Computed values

hybrid DFT (HSE06) predicts that IrF₄ (space group #43) has a high-frequency relative permittivity of 2.96, a refractive index n of 1.72, a birefringence of 0.153, a below-gap reflectance of 0.070 and an electronic polarizability αe of 6.04 Å³ per formula unit.

r2SCAN and HSE06 predicts that NiC₄N₆ (space group #136) has a high-frequency relative permittivity of 2.75, an ε_ionic of 0.70, a refractive index n of 1.66, a birefringence of 0.425, a below-gap reflectance of 0.061 and an electronic polarizability αe of 14.2 Å³ per formula unit.

hybrid DFT (HSE06) predicts that Bi₂Sr₅Te₂S₆ (space group #164) has a high-frequency relative permittivity of 7.13, a refractive index n of 2.67, a birefringence of 0.494, a below-gap reflectance of 0.207 and an electronic polarizability αe of 69.4 Å³ per formula unit.

hybrid DFT (HSE06) gives Au₂CaGeS₄ (space group #23) a high-frequency relative permittivity of 5.82, a refractive index n of 2.41, a birefringence of 0.229, a below-gap reflectance of 0.171 and an electronic polarizability αe of 27.1 Å³ per formula unit.

hybrid DFT (HSE06) predicts that Ti₂SrBaO₆ (space group #107) has a high-frequency relative permittivity of 5.00, a refractive index n of 2.24, a birefringence of 0.070, a below-gap reflectance of 0.146 and an electronic polarizability αe of 17.0 Å³ per formula unit. In the lab, Ba0.5Sr0.5TiO3 (alloy, Pm-3m) shows an electronic permittivity of 5.37 (298 K, square of refractive index, film deposited at 0% OMR, refractive index squared) and a refractive index of 2.37 (film, at 600 nm, 298 K).

r2SCAN and HSE06 gives Gd2GeO5 (space group P21/c) a high-frequency relative permittivity of 3.63, an ε_ionic of 10.8, a refractive index n of 1.91, a birefringence of 0.031, a below-gap reflectance of 0.097 and an electronic polarizability αe of 12.2 Å³ per formula unit. In the lab, it shows a refractive index of 1.941.

DFT (r2SCAN) predicts that cubic double perovskite WZnSr₂O₆ (remark: has imaginary modes) has a high-frequency relative permittivity of 4.37, a refractive index n of 2.09, a birefringence of 0.000, a below-gap reflectance of 0.124, an electronic polarizability αe of 15.8 Å³ per formula unit and a highest longitudinal-optic (LO) polar mode frequency of 774 1/cm.

hybrid DFT (HSE06) predicts that Cr₂Mg₃O₈ (space group #20) has a high-frequency relative permittivity of 3.82, a refractive index n of 1.95, a birefringence of 0.055, a below-gap reflectance of 0.104 and an electronic polarizability αe of 16.3 Å³ per formula unit.

hybrid DFT (HSE06) gives La2Hf2O5Te2 (space group I4/mmm) a high-frequency relative permittivity of 5.77, a refractive index n of 2.40, a birefringence of 0.198, a below-gap reflectance of 0.170 and an electronic polarizability αe of 32.8 Å³ per formula unit.

hybrid DFT (HSE06) gives CrCl₂ (space group #58) a high-frequency relative permittivity of 3.28, a refractive index n of 1.81, a birefringence of 0.128, a below-gap reflectance of 0.083 and an electronic polarizability αe of 7.27 Å³ per formula unit.

DFT (r2SCAN) predicts that NbInMg₂O₆ (space group #146) has a high-frequency relative permittivity of 4.18, an ε_ionic of 12.5, a refractive index n of 2.05, a birefringence of 0.034, a below-gap reflectance of 0.118 and an electronic polarizability αe of 13.8 Å³ per formula unit.

hybrid DFT (HSE06) gives Zn₂Sr₂O₂TeS (space group #156) a high-frequency relative permittivity of 4.75, a refractive index n of 2.18, a birefringence of 0.238, a below-gap reflectance of 0.138 and an electronic polarizability αe of 22.6 Å³ per formula unit.

r2SCAN and r2SCAN+rVV10 predicts that CdSb₂ (space group #98) has a high-frequency relative permittivity of 18.4, an ε_ionic of 8.08, a refractive index n of 4.29, a birefringence of 0.179, a below-gap reflectance of 0.387 and an electronic polarizability αe of 19.2 Å³ per formula unit.

DFT (r2SCAN) predicts that CsH₅P₂O₆ (space group #15) (remark: has imaginary modes) has a high-frequency relative permittivity of 2.28, a refractive index n of 1.51, a birefringence of 0.040, a below-gap reflectance of 0.041, an electronic polarizability αe of 13.4 Å³ per formula unit and a highest longitudinal-optic (LO) polar mode frequency of 2823 1/cm.

DFT (r2SCAN) predicts that TiK₂HF₇ (space group #11) has a high-frequency relative permittivity of 2.08, a refractive index n of 1.44, a birefringence of 0.037, a below-gap reflectance of 0.033, an electronic polarizability αe of 10.1 Å³ per formula unit and a highest longitudinal-optic (LO) polar mode frequency of 3305 1/cm.

DFT (r2SCAN) gives Ba4ZnTiTa2O12 (space group P4/mmm) (remark: has imaginary modes) a high-frequency relative permittivity of 4.95, a refractive index n of 2.22, a birefringence of 0.003, a below-gap reflectance of 0.144, an electronic polarizability αe of 36.5 Å³ per formula unit and a highest longitudinal-optic (LO) polar mode frequency of 699 1/cm.

r2SCAN and r2SCAN+rVV10 predicts that Sn₂BaTe₃ (space group #164) has a high-frequency relative permittivity of 15.0, an ε_ionic of 186, a refractive index n of 3.87, a birefringence of 0.629, a below-gap reflectance of 0.347 and an electronic polarizability αe of 42.0 Å³ per formula unit.

DFT (r2SCAN) gives Sm3AgSiS7 (space group P63) a high-frequency relative permittivity of 6.84, an ε_ionic of 8.39, a refractive index n of 2.62, a birefringence of 0.031, a below-gap reflectance of 0.200 and an electronic polarizability αe of 40.6 Å³ per formula unit.

r2SCAN and r2SCAN+rVV10 predicts that RbSbS₂ (space group #2) has a high-frequency relative permittivity of 5.17, an ε_ionic of 14.2, a refractive index n of 2.27, a birefringence of 0.581, a below-gap reflectance of 0.151 and an electronic polarizability αe of 16.3 Å³ per formula unit.

hybrid DFT (HSE06) gives MoSr₃O₆ (space group #12) a high-frequency relative permittivity of 3.98, a refractive index n of 1.99, a birefringence of 0.024, a below-gap reflectance of 0.110 and an electronic polarizability αe of 17.6 Å³ per formula unit.

hybrid DFT (HSE06) gives W3MoTe4Se4 (space group P3m1) a high-frequency relative permittivity of 13.2, a refractive index n of 3.63, a birefringence of 1.383, a below-gap reflectance of 0.322 and an electronic polarizability αe of 52.9 Å³ per formula unit.

r2SCAN and r2SCAN+rVV10 gives AgCsO (space group #139) a high-frequency relative permittivity of 3.77, an ε_ionic of 3.03, a refractive index n of 1.94, a birefringence of 0.190, a below-gap reflectance of 0.102 and an electronic polarizability αe of 9.01 Å³ per formula unit.

DFT (r2SCAN) gives ULa₆O₁₂ (space group #148) a high-frequency relative permittivity of 4.29, an ε_ionic of 13.3, a refractive index n of 2.07, a birefringence of 0.059, a below-gap reflectance of 0.122 and an electronic polarizability αe of 39.5 Å³ per formula unit.

hybrid DFT (HSE06) predicts that HfSrO₃ (space group #62) has a high-frequency relative permittivity of 3.88, a refractive index n of 1.97, a birefringence of 0.008, a below-gap reflectance of 0.106 and an electronic polarizability αe of 7.98 Å³ per formula unit.